Computed values

[r²SCAN+U+rVV10] Tl2NiCl5 (space group P4/mmm, no. 123): electron effective mass m* = 2.40 m₀
[r2SCAN] thallium(I) tungstate (space group P-3m1, no. 164): electron effective mass m* = 1.10 m₀